{"compound": "lanthanum platinum silicide (LaPt₂Si₂)", "space_group": "No. 139", "system": "neutral Cᵢ defect, 25-site supercell, all Δμ = 0 relative to the elemental phases", "method": "PBEsol", "formation energy E_f [eV]": 0.56}
{"compound": "silver copper sulfide (AgCuS₂)", "space_group": "No. 14", "method": "PBE", "E_f [eV/atom]": -0.06}
{"compound": "cadmium tin antimonide (CdSnSb₂)", "system": "(11-20)-oriented film, ~7 Å thick, indexed on the ordered crystal's axes, outermost Sb replaced by As", "method": "PBE", "vacuum work function [eV]": 4.77}
{"compound": "Co-Ir compound Co₃Ir", "space_group": "No. 221", "method": "PBE", "remark": "doubtful: it includes the strain energy of another functional's geometry", "alloy formation energy referenced to the Fm-3m phases of iridium and cobalt [meV atom⁻¹]": 69.02}
{"compound": "HfSiS", "space_group": "No. 129", "method": "WC", "remark": "doubtful: it includes the strain energy of another functional's geometry", "E_f [eV/atom]": -1.32}
{"compound": "YSc5N6", "space_group": "P2/m", "system": "neutral Y-on-Sc antisite (site 2 of 3), 24-atom cell, from the pure elements", "method": "r2SCAN", "formation energy E_f [eV]": 0.93}
{"compound": "lithium palladium hydride (Li₂PdH₄)", "space_group": "No. 139", "system": "neutral V_H defect, 28-site supercell, all Δμ = 0 relative to the elemental phases", "method": "rev-vdW-DF2", "remark": "doubtful: it includes the strain energy of another functional's geometry", "formation energy E_f [eV]": 1.06}
{"compound": "Li3SbTe4", "space_group": "P-43m", "system": "neutral Li vacancy, 32-atom cell", "method": "PBE+D3(BJ)", "net μ_spin per cell [μB]": 0.998, "maximum site-projected spin moment [μB]": 0.192}
{"compound": "Ru-Cu-Al compound RuCuAl₄", "space_group": "No. 166", "system": "(11-20) facet, film 6.1 angstroms in thickness", "method": "PBEsol", "surface energy [J m-2]": 1.53}
{"compound": "1T-SnSSe", "system": "nanosheet, 2-layer stack", "method": "HSE06", "remark": "doubtful", "conduction band minimum below the vacuum level [eV]": 5.38}
{"compound": "t-hafnium oxide", "system": "neutral V_Hf defect, 24 atoms per supercell", "method": "r2SCAN", "mean outward NN displacement Δr around the defect [Å]": 0.026, "largest displacement magnitude among host-lattice atoms [Å]": 0.291}
{"compound": "hafnium zirconium oxide (Hf₃ZrO₈)", "space_group": "No. 121", "method": "GW (G₀W₀@PBE)", "computed energy band gap [eV]": 6.03}